First-principles data

r2SCAN run on K1 Sc1 Se4 Sr2 (P2/c) finished: density = 4.19 g/cm³, energy above competing phases = 78 meV/atom, cohesive energy = 4.37 eV/atom
r2SCAN run on LiBe5 (F-43m) finished: bulk modulus = 95 GPa
r2SCAN run on ThPtGe (P63mc) finished: density = 12.66 g/cm³, energy above competing phases = -86 meV/atom, cohesive energy = 6.37 eV/atom, states at Fermi level = 0.22 per eV per atom
r2SCAN+rVV10 run on InGe2I4Cl (Fmm2) finished: density = 4.84 g/cm³, energy above competing phases = 144 meV/atom, cohesive energy = 2.66 eV/atom